formula & space group & system & theory & remark & result \\
\hline
AlRh & Pm-3m, cubic & solute In atoms, rich limits set by the pure elements or spontaneous vacancies, ignoring other compounds & RPBE on r2SCAN geometries & the same calculation in r2SCAN missed its lab check; may not be converged with the cell's size; this route is in doubt & Rh-rich equilibrium activation enthalpy of diffusion via V_Rh, with its most stable site as the zero of energy 8.42 eV; equilibrium activation energy Q for diffusion via Rh vacancies in the Al-rich limit, measured from its lowest-energy site 3.66 eV \\
RhSi & Pnma, orthorhombic & solute Ta atoms, rich limits set by the pure elements or spontaneous vacancies, ignoring other compounds & PBEsol on r2SCAN geometries & the same calculation in r2SCAN missed its lab check; may not be converged with the cell's size; this route is in doubt & Rh-rich equilibrium activation enthalpy of diffusion via V_Rh, with its most stable site as the zero of energy 6.75 eV; equilibrium activation energy Q for diffusion via Rh vacancies in the Si-rich limit, measured from its lowest-energy site 3.59 eV \\